{"compound": "beta-Si3N4", "system": "substitutional Mg on the Si site, charge state 0, Cs symmetry", "method": "DFT (r2SCAN)", "⟨d(Mg–N)⟩ over 4 N neighbors of the defect Mg [angstrom]": 1.945, "net μ_spin [μB]": 2}